Simulation summary

PBEsol predicts that K2PtBr6 [P4/mnc] (+1.5% biaxial strain in the (001) plane) has a strain perpendicular to the (001) plane of -1.556 %.
r2SCAN gives ordered Sn0.5Ge1.5Pb3 [I-4m2] (+3% biaxial strain in the (001) plane) a strain perpendicular to the (001) plane of -3.663 %.
r2SCAN predicts that ZnCuAgGeTe4 [I-4] (-2% biaxial strain in the (001) plane) has a strain perpendicular to the (001) plane of 2.437 %.
PBEsol predicts that Ni4Rh [I4/mmm] (-2% biaxial strain in the (001) plane) has a strain perpendicular to the (001) plane of 2.466 %.